## Ba2MnO4 in I4/mmm
r²SCAN+rVV10 results
remark: not the ground state
mean atomic volume: 14.4 Å3/atom

## monoclinic ordered Al0.5In0.5B2NSb2 in Cm
GGA-PBEsol results
mean atomic volume: 16.5 Å3/atom